Q: What does r2SCAN+rVV10 give for Cs3CaIn2Br9 (P-3m1, trigonal)?
A: The absorptive part of the interband relative permittivity at 3 eV is 0.06 and the absorptive part of the interband relative permittivity at 5 eV is 1.6.

Q: What does r²SCAN give for PdPtAuIn (F-43m, cubic)?
A: The absorptive part of the interband relative permittivity at 3 eV is 7.8 and the absorptive part of the interband relative permittivity at 5 eV is 5.8.

Task: estimate the r²SCAN result for V5CoIr4 (P4/mmm).
Answer: absorptive part of the interband relative permittivity at 0.5 eV 78, absorptive part of the interband relative permittivity at 0.75 eV 50, absorptive part of the interband relative permittivity at 1 eV 29, absorptive part of the interband relative permittivity at 1.25 eV 28, absorptive part of the interband relative permittivity at 1.5 eV 32 and absorptive part of the interband relative permittivity at 2 eV 33

Task: estimate the r²SCAN result for Pd8SnAs2 (C2/m).
Answer: absorptive part of the interband relative permittivity at 0.5 eV 66, absorptive part of the interband relative permittivity at 0.75 eV 36, absorptive part of the interband relative permittivity at 1 eV 32, absorptive part of the interband relative permittivity at 1.25 eV 26, absorptive part of the interband relative permittivity at 1.5 eV 21 and absorptive part of the interband relative permittivity at 2 eV 17

Task: estimate the r2SCAN+rVV10 result for MgPt3O8 (R-3m, rhombohedral).
Answer: absorptive part of the interband relative permittivity at 0.5 eV 19, absorptive part of the interband relative permittivity at 0.75 eV 6.4, absorptive part of the interband relative permittivity at 1 eV 4.2, absorptive part of the interband relative permittivity at 1.25 eV 4.0, absorptive part of the interband relative permittivity at 1.5 eV 2.7 and absorptive part of the interband relative permittivity at 2 eV 1.8

Task: estimate the r²SCAN result for Sr2LaPt9 (R-3m, rhombohedral).
Answer: absorptive part of the interband relative permittivity at 0.5 eV 65, absorptive part of the interband relative permittivity at 0.75 eV 43, absorptive part of the interband relative permittivity at 1 eV 35, absorptive part of the interband relative permittivity at 1.25 eV 39, absorptive part of the interband relative permittivity at 1.5 eV 37 and absorptive part of the interband relative permittivity at 2 eV 22

Task: estimate the r²SCAN result for Tl6SeO12 (R-3, rhombohedral).
Answer: absorptive part of the interband relative permittivity at 3 eV 2.6 and absorptive part of the interband relative permittivity at 5 eV 3.7

Task: estimate the r²SCAN result for Ta4IrC2 (Cmcm, orthorhombic).
Answer: absorptive part of the interband relative permittivity at 0.5 eV 82, absorptive part of the interband relative permittivity at 0.75 eV 57, absorptive part of the interband relative permittivity at 1 eV 41, absorptive part of the interband relative permittivity at 1.25 eV 28, absorptive part of the interband relative permittivity at 1.5 eV 25 and absorptive part of the interband relative permittivity at 2 eV 21

Q: What does r²SCAN give for BaSrPd2In2 (P-3m1)?
A: The absorptive part of the interband relative permittivity at 3 eV is 6.0 and the absorptive part of the interband relative permittivity at 5 eV is 2.6.

Task: estimate the r²SCAN result for Zr8C5 (R-3m, rhombohedral).
Answer: absorptive part of the interband relative permittivity at 3 eV 11 and absorptive part of the interband relative permittivity at 5 eV 9.3

Q: What does r²SCAN give for Ti4Ge2CO (P-3m1, trigonal)?
A: The absorptive part of the interband relative permittivity at 0.5 eV is 54, the absorptive part of the interband relative permittivity at 0.75 eV is 48, the absorptive part of the interband relative permittivity at 1 eV is 57, the absorptive part of the interband relative permittivity at 1.25 eV is 31, the absorptive part of the interband relative permittivity at 1.5 eV is 26 and the absorptive part of the interband relative permittivity at 2 eV is 19.

Task: estimate the r²SCAN result for YZr5Al3 (P6_3/mcm, hexagonal).
Answer: absorptive part of the interband relative permittivity at 3 eV 18 and absorptive part of the interband relative permittivity at 5 eV 7.0